Simulation summary

MoCo<sub>4</sub>Ga<sub>3</sub> [P4/mmm, no. 123]; PET-OMat-S (machine-learned potential); lowest Γ-point phonon frequency excluding acoustic modes (imaginary reported as negative) 89.77 cm^-1
TiTa<sub>2</sub>Mo [Immm, no. 71]; PET-OMat-S (machine-learned potential); lowest Γ-point phonon frequency excluding acoustic modes (imaginary reported as negative) 124.6 cm^-1